rhombohedral SnPbSi4CGe5 (No. 146) by DFT (PBEsol) (remark: doubtful: the cell and its end members may not have kept one structure) → energy of mixing ΔE_mix (reference states: Sn2Si4CGe5 and Pb2Si4CGe5, both in space group R3) 29.55 meV atom⁻¹
triclinic TiMo2NbC4 (No. 2), neutral Vac_Nb center, 32-atom cell by r2SCAN meta-GGA → density of states within about 0.4 eV of the Fermi energy 0.328 states/eV per atom
monoclinic TaV2Rh3Ni6 (No. 12) by r²SCAN+rVV10 → cell volume per atom 12.1 A^3/atom
tetragonal PdCuIn4 (No. 97) by DFT (PBEsol) (remark: doubtful) → density of states within about 0.2 eV of the Fermi energy 0.385 states/eV per atom
cubic CsVCl6 (No. 216), Ge_V center, 1 in 4 by HSE06 hybrid DFT → calculated largest energy gap near the Fermi level 1.772 eV, M_tot per cell 1 Bohr magnetons, maximum atom-resolved spin moment 0.121 Bohr magnetons
tetragonal CrAg8(001) slab (No. 139), 8.1 Å film by DFT (PBEsol) → maximum atom-resolved spin moment 4.104 Bohr magnetons
tetragonal FeCo2PtNi4 (No. 99) by r2SCAN meta-GGA → density of states within about 0.4 eV of the Fermi energy 0.821 states/eV per atom, DOS spin polarization near EF -63.42 %, maximum atom-resolved spin moment 2.996 Bohr magnetons
rhombohedral In4Ga2AlP7 (No. 160), neutral Al_Ga center (site 1 of 2), 42-atom cell, from the pure elements by r²SCAN+D3(BJ)-ATM → ΔEf -0.47 eV